compound & symmetry & functional & remark & formation energy per atom [eV/atom] \\
\hline
RbNa$_2$H$_3$ & Immm & r2SCAN+D4 & - & -0.3 \\
CdAl$_2$Se$_4$ & P$\bar{4}$2m & DFT (r2SCAN) & - & -1.0 \\
LaIr3Pt2 & P6/mmm & DFT (PBEsol) & - & -0.5 \\
MgScPtZn & F$\bar{4}$3m & optPBE-vdW & - & -0.8 \\
Zr2TiSiO8 & Imm2 & hybrid DFT (HSE06) & - & -3.2 \\
Ta$_2$Ni$_3$Rh & R$\bar{3}$m & DFT (PBEsol) & - & -0.3 \\
SbOCl2Br & C2/m & DFT-LDA & doubtful: it includes the strain energy of another functional's geometry & -1.0 \\
IrNiCuAl & F$\bar{4}$3m & SCAN & - & -0.5 \\